Computed values

| formula | space group | system | functional | remark | result |
|---|---|---|---|---|---|
| MnReS4 | P-1 | sheet, 1 layer | MACE-MPA-0+D3(BJ) (machine-learned potential) | - | enthalpy of formation -0.5 eV/atom |
| Al₄In₂NAs₅ | #156 | neutral As vacancy (site 2 of 5), 36-atom host supercell, chemical potentials taken from the elemental phases | PBEsol | - | defect formation enthalpy ΔHf 3.5 eV |
| ferroelectric sodium nitrite(110) | - | d_slab = 14.8 Å | HSE06@PBE | - | ionization energy 7.0 eV |
| Cd₂MgS₃ | #44 | - | GLLB-SC | - | calculated minimum vertical band gap 3.346 eV |
| SnHfO₄ | #65 | - | PBE | - | calculated band gap 2.4 eV |
| Ti₂LiNaO₄ | #12 | - | PBEsol | - | mean density of states in a window of roughly ±0.4 eV centred on EF 0.468 states/eV per atom |
| ZnSiAsBi(112̄0) | #160 | d_slab = 4.2 Å | PBEsol | - | ionization energy 4.9 eV |
| SnSi₇ | #215 | substitutional P impurity at the Si site (next to 4 Si), substitution level 1/28 | PW91 | doubtful: it includes the strain energy of another functional's geometry | substitutional energy 0.4 eV |
| HfZr4Ti2N7 | Cm | C substituting for N (next to 1 Hf, 2 Ti and 3 Zr), 7.14% C | PBEsol | - | mean density of states in a window of roughly ±0.4 eV centred on EF 0.345 states/eV per atom |
| Ti3Pt2NiGe3 | I-4m2 | - | PBE | - | elastic stiffness c13 121.0 GPa; elastic stiffness c33 215.3 GPa; elastic stiffness c44 83.79 GPa; ν_VRH 0.310; longitudinal sound velocity vl (polycrystalline) 5.165 km s⁻¹; shear sound speed (polycrystalline) 2.712 km s⁻¹ |
| Al₃CuNiIr(110) | #99 | d_slab = 6.3 Å | BLYP | - | mean density of states in a window of roughly ±0.2 eV centred on EF 0.540 states/eV per atom |
| Ca₃SrSi₈ | #21 | - | PBEsol | - | formation energy referenced to the I41/amd phases of SrSi₂ and CaSi₂ 3.892 meV/atom |